First-principles data

otherwise Cl-terminated Ge(001)-(2×1), reaction Si3H8(g) → Si2H5* + SiH3* (dissociative adsorption) at the two atoms of one dimer (bare Ge and bare Ge), 2.56 nm² supercell
functional: rev-vdW-DF2//r2SCAN+rVV10
remark: not checked against measurements; one fragment hasn't reached its own site; other bonds change too
reaction energy ΔE, separated reactants → product: -0.56 eV

breakdown of CHCHCCHCHCHC already adsorbed on platinum (111) into CCHCHCHC* and C2H2*
functional: r2SCAN+rVV10//rev-vdW-DF2
remark: not checked against measurements
ΔEr (each adsorbed species calculated separately): 0.06 eV

clean monoclinic ZrO2(001) surface, etch step *ZrF2 + *O + HF(g) → *ZrF2-F + *O-H (HF splitting its H-F bond; once the site has reacted with 2 HF), cell area 1.07 nm²
functional: r2SCAN+rVV10
remark: not checked against measurements; other bonds change too; the surface is metastable, as it has a lower form
reaction energy at the most favourable site found (product relative to separated reactants): -1.66 eV

reaction Co(Me-amd)2* → Co(Me-amd)* + Me-amd* on Co(0001), Me-amd: N,N'-dimethylacetamidinate
functional: optB88-vdW//rev-vdW-DF2
remark: this method puts whole depositions too far uphill
ΔEr (each adsorbed species calculated separately): 0.07 eV